Simulation summary

optB88-vdW on rev-vdW-DF2 geometries predicts that an ordered monolayer of the phosphonic acid C8H19O3P (R-PO(OH)2 → RPO3H* + H*, R = octyl, H* on a surface anion) on bare rutile TiO2(110) (remark: this kind of calculation missed its lab check; sensitive to the slab's thickness; at one density or more, not every molecule is bonded to the surface; at one density or more, protons moved, so the layer isn't quite the equation's product) has a packing density with the lowest energy per molecule (out of 2.61, 3.49 and 5.23) of 2.61 molecules/nm².
r2SCAN+rVV10 gives a shorted capacitor of polar (Pca21) HfO2 (001) between Rh(111) electrodes (8 cation planes thick, fcc Rh strained to fit the film, abrupt single-domain model, polarization counted from cubic fluorite, planes counted from the interface that the polarization points away from) (remark: not checked against measurements; the electrode is strained by up to 5.8%) a mean cation Bader charge in cation plane 7 of 2.65 e and a mean cation Bader charge in cation plane 8 of 2.44 e.
PBE0-D3(BJ)/SMD//B3LYP-D4 predicts that Si-Sn bond breaking by HF$_{2}$⁻(aq) in SiGeSn modeled as a Si(OH)$_{3}$-SnH$_{3}$ cluster (associative attack at 1 molar etchant, with 3 more water molecules included explicitly) (remark: this method missed its lab check; the change with temperature is unreliable) has a log10 of the Eyring rate per bond in s⁻¹ (80 °C, 1 mol/L of etchant) of 4.4.
DLPNO-CCSD(T)/CBS//B3LYP-D4 plus ωB97M-V/SMD solvation predicts that the aqueous reaction with reactants HF and Si(OH)(SiH$_{3}$)$_{2}$(OSiH$_{3}$) and products SiF(OH)(SiH$_{3}$)(OSiH$_{3}$) and SiH$_{4}$ (1 M undissociated species in pure water, implicit solvent only) (remark: checked against only a few measurements; the continuum hydrates HF too weakly) has a Gibbs energy of reaction at 25 °C of -158.3 kJ/mol.
HSE06 on r2SCAN geometries predicts that an O atom (neighbours Ga at 1.83 Å (which has 4 O), Zn at 1.91 Å (3 O), Zn at 1.91 Å (4 O); 2.93 Å from the defect) at an O vacancy holding two H (charge +1; as two H on metals; the missing O was bonded to 1 Ga and 2 Zn; nearest metals Zn at 1.8 Å, Ga at 2.2 Å, Zn at 2.5 Å, Zn at 3.3 Å and Ga at 3.7 Å) in amorphous InGaZnO4 of low density (5.53 g/cm³) (remark: a learned potential made the glass; the structure isn't a minimum in HSE06; this form is never the stable one in HSE06) has a net s spin on the atom (in its PAW sphere) of 0.001 electrons and a net p spin on the atom (in its PAW sphere) of 0.059 electrons.
scalar-relativistic PBE0 predicts that the Ti + La system (two neutral atoms in free space) (lowest potential curve found, separated-atom asymptote set to zero) (remark: not checked against measurements) has an interaction energy (0.3 Å apart) of 7826.2 eV, an interaction energy (0.35 Å apart) of 5285.0 eV, an interaction energy (0.4 Å apart) of 3728.5 eV, an interaction energy (0.45 Å apart) of 2702.6 eV, an interaction energy (0.5 Å apart) of 1958.9 eV and an interaction energy (0.6 Å apart) of 1060.0 eV.
PW6B95-D3(BJ)//ωB97X-D3(BJ) predicts that the gas-phase protolysis Ir(EtCp)(chd) + HI → Ir(chd)I + EtCpH (EtCpH: 1-ethylcyclopentadiene, chd: 1,3-cyclohexadiene) (remark: the same calculation in ωB97M-V missed its lab check on transition metals' reaction enthalpies) has a reaction enthalpy at 298 K of 80.0 kJ/mol.
B2GP-PLYP-D3(BJ)//ωB97X-D3(BJ) predicts that the gas-phase dissociative electron attachment e⁻ + W(OMe) → W⁻ + OCH3 (remark: not checked against measurements; includes a large, rough spin-orbit shift; a ground state's spin is unsure) has a thermochemical threshold energy at 0 K of 3.22 eV.
CCSD(T)//ωB97X-D3(BJ) predicts that gaseous PtMe3(OH) (name: hydroxotrimethylplatinum) (remark: not checked against measurements) has a vertical ionization energy of 8.90 eV, an adiabatic ionization energy (the cation is rearranged) of 7.95 eV, a vertical electron affinity of 0.37 eV, an adiabatic electron affinity (the anion is in loosely held pieces) of 1.75 eV and an anion vertical detachment energy (the anion is in loosely held pieces) of 2.95 eV.
r2SCAN-D4//ωB97X-D3(BJ) gives the gas-phase dissociative ionization e⁻ + Si(NH2)(NMe2)3 → Si(NH2)(NMe2)2⁺ + NMe2 + 2 e⁻ (remark: not checked against measurements) a thermochemical threshold energy at 0 K of 8.96 eV.
HSE06 ΔSCF on r2SCAN geometries gives a Zn atom (neighbours O at 1.92, 1.99 and 2.00 Å; H at 1.58 Å; nearest metal In at 3.02 Å; 1.58 Å from the defect) at an O vacancy holding one H (charge -1; as H on metal; the missing O was bonded to 1 In, 1 Ga and 2 Zn; nearest metals Zn at 1.6 Å, In at 2.0 Å, In at 2.2 Å, Zn at 2.3 Å and Ga at 3.0 Å) in amorphous In-Ga-Zn-O (In:Ga:Zn = 4:2:3) (remark: not checked against measurements; a learned potential made the glass; it may ionize in a larger cell; metals trap two of the electrons, and in HSE06 such forms are almost never as stable as charge +1; without the cell's charged background, about 0.2 eV higher per unit of positive charge) a core-level Zn 2p binding-energy shift (relative to its element's mean in the defect-free film) of -0.12 eV.
vdW-DF2 predicts that atomic Cl adsorbed on TiN(111), with a full layer of NH in the places of the next N (adsorbate loading of 1.08 per nm²) (remark: not checked against measurements; an idealized termination) has an adsorption energy (negative if bound) of -2.63 eV and an adsorption energy (against half a free Cl2 molecule) of -1.49 eV.
PBEsol ΔSCF on r2SCAN+rVV10 geometries gives a Cl atom (in Cl2Si; bonded to Si; one of 2 alike) of reacted SiCl2 (turned into Cl2H2NSi (with NH2 from the slab, on Si)) on β-Si$_{3}$N$_{4}$(0001) (6.0 NH$_{2}$/nm², 6.0 NH/nm²) (coverage = 0.67/nm2) (remark: its lab check passed, but had no case like this; other products may be lower) a core-level Cl 2p3/2 binding energy (from the vacuum level of the adsorbate-free surface, calibrated to one measured line) of 203.43 eV.
r2SCAN+rVV10 predicts that Hf$_{0.5}$Zr$_{0.5}$O$_{2}$:(Lu,Ta) in the polar Pca2₁ phase, on 3.12% and 3.12% of cation sites respectively (stress-free, one Hf$_{15}$Zr$_{15}$LuTaO$_{64}$ SQS, homogeneous ferroelectric reversal, oxygen shifting across the cation planes via the Pbcm phase) (remark: not checked against measurements) has a switching barrier of 148.7 meV per formula unit, an energy of the reversed state relative to the start, with the dopants left in place of 0.6 meV per formula unit and a spontaneous polarization (half the charge switched along c) of 67.4 μC/cm².
r2SCAN+rVV10//rev-vdW-DF2 predicts that ring fragment cyclo[C(CH$_{2}$CH$_{3}$)(SiCl)CHCHCHCH] adsorbed on the Si-terminated NiSi$_{2}$(111) facet (remark: the same calculation in rev-vdW-DF2 missed its lab check) has a formation energy (against CH4(g), SiH4(g), HCl(g) and H2(g)) of 5.88 eV.
r2SCAN on HSE06 geometries gives an interstitial H atom adjacent to the Ga vacancy (H$_{i}$–V$_{Ga}$) in ZB gallium monoarsenide (charge -1, spin 1/2, about Cs symmetry, nucleus: Ga with 4 As at 2.46 to 2.49 Å, 2.47 Å from the atom with the most spin, mean of 2 alike) (remark: probably depends on the cell's size) a net spin on the atom (in its Voronoi cell) of 0.027 electrons.